When the etch step (*O)2(*SiH)SiF + HF(g) → (*O)(*SiH)SiF2 + *OH (HF breaking the Si-O back bond; O inserted in two of its back bonds) on H-terminated Si(100)-(2×1) (one H per dimer atom) (in-plane cell area of 1.18 nm²) is calculated with RPBE//r2SCAN+rVV10 (remark: not checked against measurements), the adsorption energy before reaction (negative if bound) is -0.06 eV and the reaction energy (from the separated reactants to the product) is -0.25 eV.

We ran r2SCAN+rVV10 on the ligand transfer Cl* + CH3COOH → CH3COO* + HCl, which hands CH3COO to a top Hf atom (originally bonded to 4 O and 3 Cl) on chlorinated (-111)-oriented slab of monoclinic HfO2 with 9.2 × 10¹⁴ chlorine atoms per cm² (cell area 1.31 nm²) (remark: not checked against measurements; includes the strain of a crowded layer) and found that its adsorption energy before reaction (negative if bound) is -0.67 eV and its reaction energy (from the separated reactants to the separated products, in the surface's lowest form found) is -0.74 eV.

We ran ωB97M-V//r2SCAN+rVV10 with a CCSD(T) cluster correction on the reaction O-H* + SiMe3(NEt2) → O-SiMe2(NEt2)* + CH4 (first ligand exchange) on silanol-terminated SiO2(101) in the α-cristobalite structure, α_OH = 4.9 OH/nm² (single silanols only) (surface supercell of 1.63 nm²) (remark: not checked against measurements) and found that its adsorption energy before reaction (negative if bound) is -0.95 eV, its reaction energy (from the separated reactants to the separated products) is -1.93 eV, its reaction energy (from the separated reactants to the adsorbed products, before desorption) is -2.16 eV and its desorption energy of the gaseous product is 0.23 eV.

When the reaction Si2H6(g) → Si2H5* + H* (dissociative adsorption) at the two atoms of one dimer (bare Si and bare Si) on clean Si(001)-2×1, with one Ge atom just under the site (2.36 nm² cell) is calculated with HSE06-D3(BJ)//r2SCAN+rVV10 (remark: not checked against measurements), the adsorption energy before reaction (negative if bound) is -0.84 eV and the reaction energy (from the separated reactants to the product) is -2.71 eV.

When the reaction Zn(CH3)2(g) → ZnCH3* + CH3* (dissociative adsorption; ZnCH3 goes to the As atom and CH3 to the Ga atom) at two bonded surface atoms (bare Ga and bare As) on clean (110)-oriented GaAs surface (surface supercell of 1.35 nm²) is calculated with RPBE//r2SCAN+rVV10 (remark: not checked against measurements), the adsorption energy before reaction (negative if bound) is 0.38 eV and the reaction energy (from the separated reactants to the product) is -0.33 eV.

We ran r2SCAN+rVV10 on the reaction PH3(g) + Cl* → PH2* + HCl(g) (exchange with a surface group; the two bonds swap partners) at a surface Ge atom on Ge(111)-Cl surface (surface supercell of 1.25 nm²) (remark: not checked against measurements) and found that its adsorption energy before reaction (negative if bound) is -0.11 eV, its reaction energy (from the separated reactants to the separated products) is 0.13 eV, its reaction energy (from the separated reactants to the adsorbed products, before desorption) is -0.05 eV and its desorption energy of the gaseous product is 0.18 eV.

We ran ωB97M-V//r2SCAN+rVV10 on the ligand transfer O* + COF2 → O-COF* + F*, which hands F to a top Mo atom (originally bonded to 6 O) on α-MoO3 (010), clean surface (cell area 1.29 nm²) (remark: not checked against measurements; the slab may be too thin) and found that its adsorption energy before reaction (negative if bound) is -0.29 eV, its reaction energy (from the separated reactants to the product) is 0.40 eV and its reaction energy (from the separated reactants to the product, at the best site found) is 0.24 eV.

We ran RPBE//r2SCAN+rVV10 on the reaction MoO2Cl2 → MoO2Cl* + Cl* (dissociative adsorption) on bare rutile SnO2(110) (surface supercell of 1.29 nm²) (remark: not checked against measurements; sensitive to the slab's thickness) and found that its adsorption energy before reaction (negative if bound) is -0.48 eV, its reaction energy (from the separated reactants to the product) is -0.77 eV and its reaction energy (from the separated reactants to the product, at the best site found) is -0.92 eV.